Simulation summary

Q: What does r2SCAN ΔSCF give for an O atom (of a hydroxyl; neighbours Zn at 2.04 Å (which has 5 O), Ga at 2.17 Å (6 O), In at 2.32 Å (6 O); H at 0.986 Å; 0.99 Å from the defect) at interstitial H (charge +1; as a hydroxyl; nearest metals Zn at 2.2 Å, In at 2.6 Å, Ga at 2.7 Å, In at 2.8 Å and Ga at 2.9 Å) in a-InGaZnO<sub>4</sub> (remark: a learned potential made the glass; without the cell's charged background, about 0.2 eV higher per unit of positive charge)?
A: The O 1s BE shift vs. mean O BE of the defect-free film is 1.20 eV.